{"compound": "YLa₂Mg", "space_group": "P4mm", "system": "(110) face, film thickness 10.4 Å", "method": "BLYP", "remark": "doubtful: it includes the strain energy of another functional's geometry", "surface energy [J/m²]": 0.7}
{"compound": "Ta2Si", "space_group": "I4/mcm", "system": "Mo substituting for Si, 1 in 8", "method": "optB88-vdW", "density of states within about 0.4 eV of the Fermi level [states/eV per atom]": 0.711}
{"compound": "L12 Tl₃Tb", "system": "Y_Tb, with 25% yttrium", "method": "DFT-PBEsol", "remark": "not the ground state", "density of states within about 0.4 eV of the Fermi level [states/eV per atom]": 1.486, "spin polarisation near the Fermi level [%]": -67.87, "net spin moment of the cell [μB]": 17.54, "largest spin moment on one atom [μB]": 5.820}
{"compound": "Pt₃Pd₃Y₂Si", "space_group": "P1", "method": "DFT-r2SCAN", "computed band gap [eV]": 0.0}
{"compound": "Nb₂CN", "space_group": "P6̄m2", "method": "vdW-DF-C09", "density of states within about 0.4 eV of the Fermi level [states/eV per atom]": 0.398}
{"compound": "Hg₈SeTe₇", "space_group": "P4̄2m", "system": "Bi_Te (site 2 of 4), on 1 of 14 sublattice sites", "method": "DFT-r2SCAN", "lattice constant a [Å]": 6.491, "lattice constant c [Å]": 13.22, "mean distance from the doped site to its 4 nearest neighbours [Å]": 2.825, "change in volume per atom [%]": 0.270}
{"compound": "CrInBF₆", "space_group": "P1", "system": "O_F (site 4 of 6), with 8.33% oxygen", "method": "DFT-PBEsol", "net spin moment of the cell [μB]": 7, "largest spin moment on one atom [μB]": 2.842}
{"compound": "Sr2Zn3O5", "space_group": "Immm", "system": "(010) surface, 4.2 Å film", "method": "HSE12s", "electron affinity [eV]": 2.4}
{"compound": "Bi₂SrO₄", "space_group": "R3̄m", "system": "Pb_Bi, on 1 of 8 sublattice sites", "method": "r²SCAN+rVV10", "net spin moment of the cell [μB]": 1, "largest spin moment on one atom [μB]": 0.145}
{"compound": "Ni₃Ir₂", "space_group": "R3̄m", "method": "DFT (LDA)", "magnetic moment [μB per atom]": 0.1}
{"compound": "ZnCd₅S₅Te", "space_group": "P3m1", "system": "Hg_Cd (site 3 of 5), on 1 of 20 sublattice sites", "method": "AM05", "computed gap between filled and empty levels [eV]": 0.000}
{"compound": "WLuO₄Cl", "space_group": "P1̄", "system": "neutral V_Lu, 42 atoms per supercell", "method": "DFT-PBEsol", "remark": "doubtful: the result may have an error that comes from the set-up or the analysis", "mean outward shift of the defect site's first shell of neighbours [Å]": 0.097}
{"compound": "Cu4Au4In", "space_group": "Cm", "method": "DFT-r2SCAN", "density of states within about 0.4 eV of the Fermi level [states/eV per atom]": 0.277}
{"compound": "NbTa₂Hf₃C₆", "space_group": "P1̄", "system": "neutral V_C (next to 3 Hf, 2 Nb and 1 Ta), 24 atoms per supercell", "method": "DFT-r2SCAN", "density of states within about 0.4 eV of the Fermi level [states/eV per atom]": 0.284}
{"compound": "SnCdGeO₅", "space_group": "C2/c", "system": "neutral V_Sn, 32 atoms per supercell", "method": "DFT-r2SCAN", "mean outward shift of the defect site's first shell of neighbours [Å]": 0.173, "largest shift of a host atom [Å]": 0.714}
{"compound": "NiAs-type cobalt monosulfide", "space_group": "P6₃/mmc", "system": "(101̄0) face, film thickness 8.6 Å", "method": "MS-PBEl", "density of states within about 0.2 eV of the Fermi level [states/eV per atom]": 0.647}
{"compound": "Cd₁₀SSe₅Te₄", "space_group": "P1", "method": "DFT-r2SCAN", "lattice constant a [Å]": 4.445, "lattice constant b [Å]": 7.683, "lattice constant c [Å]": 18.30}
{"compound": "Mg2Ga5", "space_group": "I4/mmm", "system": "Cu substituting for Mg, 1 in 12", "method": "N12", "density of states within about 0.4 eV of the Fermi level [states/eV per atom]": 0.290}
{"compound": "Ag₂ThNa₂Se₄", "space_group": "C2/m", "system": "(001) face, film thickness 13.9 Å", "method": "DFT-r2SCAN", "electron affinity [eV]": 2.3}
{"compound": "Tl2PtCl4Br2", "space_group": "I4/mmm", "system": "(101) surface, 5.7 Å film", "method": "DFT-HSE06", "computed smallest direct gap [eV]": 2.950}
{"compound": "Sn₂AuRh", "space_group": "P3̄m1", "method": "vdW-DF3-opt2", "remark": "doubtful: it includes the strain energy of another functional's geometry", "formation energy [eV per atom]": -0.3}
{"compound": "Ga₈Te₃Se₄S", "space_group": "P1", "system": "As_Se (site 3 of 4), on 1 of 8 sublattice sites", "method": "DFT (LDA)", "remark": "doubtful: it includes the strain energy of another functional's geometry", "substitution energy [eV]": 1.2}
{"compound": "AlIn₂Zr", "space_group": "I4/mmm", "system": "(100) face, film thickness 10.3 Å", "method": "PET-OMat-S (machine-learned potential)", "surface energy [J/m²]": 1.2}
{"compound": "InRh₂Mg", "space_group": "P4/mmm", "system": "neutral V_In, 32 atoms per supercell", "method": "optB88-vdW", "density of states within about 0.4 eV of the Fermi level [states/eV per atom]": 0.546}